First-principles data

Task: estimate the PBEsol (partly with r²SCAN force constants) + T-matrix and Boltzmann transport result for interstitial N in alpha-alumina (space group No. 167) (charge +3, no free-carrier scattering, 1e20 defects/cm³) (remark: the same calculation in r2SCAN missed its lab check on dopants that give free carriers; the defect's scattering is probably a little low).
Answer: average phonon-defect scattering rate at 2 THz 1.8 ns⁻¹, average phonon-defect scattering rate at 3 THz 10 ns⁻¹, average phonon-defect scattering rate at 4 THz 42 ns⁻¹, average phonon-defect scattering rate at 6 THz 320 ns⁻¹, average phonon-defect scattering rate at 8 THz 250 ns⁻¹ and average phonon-defect scattering rate at 12 THz 250 ns⁻¹

Q: What does r²SCAN give for an O atom (bonded to 2 In and 1 Ga; 3.44 Å from the defect) at interstitial H (charge -1; as H on metal; nearest metals Zn at 1.6 Å, Ga at 1.8 Å, In at 2.8 Å, In at 3.1 Å and In at 3.3 Å) in amorphous In-Ga-Zn oxide (In:Ga:Zn = 2:1:2) (remark: such values missed their lab check; a learned potential made the glass; usually not the lowest form at this charge)?
A: The ¹⁷O quadrupole coupling constant (C_Q) is 5.80 MHz and the electric field gradient asymmetry parameter is 0.28.

Q: What does r²SCAN give for an O atom (bonded to 4 Zn; 3.61 Å from the defect) at an O vacancy holding two H (charge 0; as two H on metals; the missing O was bonded to 1 Ga and 3 Zn; nearest metals Ga at 1.6 Å, Zn at 2.1 Å, Zn at 2.2 Å, Zn at 3.0 Å and Zn at 3.5 Å) in amorphous GaZnO_x (Ga/Zn = 1/5) (remark: not checked against measurements; a learned potential made the glass; includes a lasting rearrangement of the glass; with the core hole its sign may differ)?
A: The O 1s XPS binding energy shift (initial-state approximation) referenced to the mean of all O sites in the defect-free film is -0.07 eV and the initial-state ΔBE(O 1s) vs. the same atom without the defect is -0.18 eV.

Q: What does r²SCAN ΔSCF on r²SCAN+rVV10 geometries give for a surface Ti atom (bonded to 5 N, and to N of the adsorbate; 0.1 Å below the adsorbate-free surface's top heavy atom; one of 2 alike) beside the adsorbed product of the step Zr(NEtMe)4 → Zr(NEtMe)3* + NEtMe* on clean (100) surface of TiN (coverage 0.86 per nm²) (remark: its lab check passed, but had no case like this; its calibration, in a metal, may not carry over; the product may have lower forms)?
A: The Ti 2p3/2 BE (vs. E_F, one-point calibration to experiment) is 454.68 eV.

Task: estimate the r²SCAN+rVV10 result for N2H4 adsorbed on fluorinated bixbyite In2O3(111) with 3.4 bridging F per nm² (coverage 0.56 per nm², intact).
Answer: net Bader charge of the adsorbate 0.16 e and adsorption-induced vacuum level shift -0.70 eV

Q: What does r²SCAN give for an In atom (bonded to 5 O; 3.84 Å from the defect) at an O vacancy holding one H (charge -1; as H on metal; the missing O was bonded to 3 In and 1 Ga; nearest metals Ga at 1.8 Å, In at 2.2 Å, In at 2.4 Å, In at 2.7 Å and Ga at 2.8 Å) in amorphous InGaO_x (In/Ga = 1/2) (remark: not checked against measurements; a learned potential made the glass; metals trap two of the electrons, and in HSE06 such forms are almost never as stable as charge +1; includes a lasting rearrangement of the glass; without the cell's charged background, about 0.2 eV higher per unit of positive charge; with the core hole its sign may differ)?
A: The In 1s XPS binding energy shift (initial-state approximation) referenced to the mean of all In sites in the defect-free film is 0.04 eV and the initial-state ΔBE(In 1s) vs. the same atom without the defect is 0.16 eV.

Task: estimate the PW6B95-D3(BJ)//ωB97X-D3(BJ) result for the reactant complex of the gas-phase protolysis Hf(OH)3F + H2O → Hf(OH)4 + HF (singlet) (remark: not checked against measurements).
Answer: enthalpy at 298 K with respect to the infinitely separated reactants -52.2 kJ mol⁻¹

Task: estimate the RPBE on rescaled r²SCAN geometries result for Cl trapped at a vacancy of C in hexagonal vanadium aluminum carbide (space group No. 194) (Cl next to 6 V) (remark: not checked against measurements).
Answer: interstitial Cl–vacancy binding energy without zero-point correction (positive = attractive) 1.78 eV and energy released when the vacancy captures an interstitial Cl atom (positive if exothermic, with r²SCAN zero-point correction) 1.76 eV